Simulation summary

Y6Al2O (space group Fm-3m), (111) surface, 5.5 Å film / GGA-PBEsol / specific surface energy 1.17 J/m2
(1 0 0) tetragonal Ge₂Ta₂Ti surface (space group P4/mbm), 10.1-Å-thick slab / PET-MAD-S 1.6 (machine-learned potential) / specific surface energy 2.45 J/m2
(1 1 0) cubic Ba₂CaSr surface (space group F4̄3m), 16.6-Å-thick slab / r²SCAN / specific surface energy 0.38 J/m2
(0 1 0) monoclinic O₄PtRu surface (space group P2₁/c), 6.7-Å-thick slab / MACE-MPA-0 (machine-learned potential) / specific surface energy 1.22 J/m2
(1 0 0) orthorhombic Al₂As₄In₃P surface (space group Imm2), 6.2-Å-thick slab / r2SCAN+D3(BJ) / specific surface energy 0.88 J/m2
(1 0 0) monoclinic BaCoCuF₆ surface (space group C2), 8.4-Å-thick slab / GGA-PBEsol / specific surface energy 0.35 J/m2
(101̄0) hexagonal AgAl₃Ge₂La₃ surface (space group P6̄2m), 18.9-Å-thick slab / SevenNet-0 (machine-learned potential) / specific surface energy 0.79 J/m2
(0 1 0) orthorhombic Cu₂FePt₃ surface (space group Cmmm), 17.5-Å-thick slab / PET-OMat-S (machine-learned potential) / specific surface energy 1.91 J/m2